Calculated properties

r2SCAN (on a learned potential's structures, which DFT didn't relax again where its forces were small, with any size correction from that potential's own relaxations) run on Na2CdO2 (space group Pbcn), ion: Na, by: vacancy, directions: 1 finished: sodium vacancy migration energy = 0.18 eV